DFT results

[r2SCAN] HfSiO4 in F-43m, Ag dopant on a Si site, substitution level 1/4 (remark: doubtful: it includes the strain energy of another functional's geometry): substitution energy = 12.84 eV
[PBEsol] Zn2SiO4 in I-42d, Sb substituting for Si, 1 in 4 (remark: doubtful): net spin moment of the cell = 0.410 μB, largest spin moment on one atom = 0.050 μB
[LDA] KMo2AgC2 in P-6m2, neutral Ag vacancy, 24-atom cell: density of states within about 0.4 eV of the Fermi level = 0.619 states/eV per atom
[PBE] LaCuOS in P4/nmm, As dopant on a S site, 12.5% As doping: lattice constant a = 4.004 Å, lattice constant c = 8.623 Å, mean distance from the doped site to its 4 nearest neighbours = 2.438 Å, change in volume per atom = 1.227 %
[PBE] Al5PSbAs3 in P1, neutral Al monovacancy (next to 2 As and 2 P), 30-atom simulation cell, with respect to the elemental phases (remark: doubtful: it includes the strain energy of another functional's geometry): formation energy = 3.88 eV
[PBE] GeSe2 in Fdd2: lattice constant a = 11.78 Å, lattice constant b = 24.19 Å, lattice constant c = 8.604 Å
[PBEsol] TaRuNiAl(110) surface in P4mm, slab thickness = 4.2 Å: work function = 4.56 eV
[PET-OMat-S (machine-learned potential)] CaAu2Cd in Fm-3m, Zn dopant on an Au site, substitution level 1/16: substitution energy = 0.82 eV
[PBE0@PBE] InGaAsP(11-20) surface in P3m1, slab thickness = 6.2 Å: ionization energy = 6.12 eV
[PBEsol+D3(BJ)] CsMgCl3, (11-20) slab, film thickness ~7 Å, plane indexed on the ordered lattice, I replacing the outermost Cl atoms: electron affinity = 2.50 eV
[PET-MAD-S 1.6+D3(BJ) (machine-learned potential)] Sn4S4Te3Se in P3m1, two-dimensional (2D) nanosheet, 1 ML: formation energy = -0.26 eV per atom
[PBE] Mg2Cd2ZnHgTe6 in C2: calculated widest gap near the Fermi level = 1.086 eV, calculated gap between filled and empty levels = 1.086 eV
[optB88-vdW] Au2P3TeI2 in Pm (remark: doubtful: the cell and its end members may not have kept one structure): energy of mixing from AuTe2I and AuP2I in the Pmma structure = 15.56 meV/atom
[revTPSS] Si4CGe3 in R3m: density of states within about 0.4 eV of the Fermi level = 0.074 states/eV per atom
[PBEsol] Ga3Al2P3As2 in Cm, Ni substituting for Al (next to 1 As and 3 P), 1 in 6: substitution energy = 1.97 eV
[HSE06@PBE] rock-salt AlN(001) surface, slab thickness = 8.1 Å: calculated band gap = 4.43 eV; vs measured: bulk AlN (adamantine, P63mc): band gap = 6.2 eV (300 K)